Simulation summary

* wurtzite ZnO [P63mc, #186]: r²SCAN energy of the magnesium compound's zinc blende above its rock salt in r2SCAN 302 meV per formula unit, energy of the host's rock salt above its zinc blende in r2SCAN 188 meV per formula unit